Simulation summary

formula	case	theory	remark	core-level Ir 4f7/2 binding energy (from the Fermi level, calibrated to one measured line) [eV]	core-level Ir 4f7/2 binding-energy shift (relative to the substrate's own line) [eV]
Ir(111), with a quarter layer of O in fcc hollows (2×2)	surface Ir atom (bonded to H and 9 Ir; 1.2 Å below the adsorbate-free surface's top heavy atom) beside reacted pyridine (split into C5H4N (on Ir and O) and H (on Ir)), coverage 0.98 per nm²	PBEsol ΔSCF on r²SCAN+rVV10 geometries	its lab check passed, but had no case like this; other products may be lower	60.63	-0.17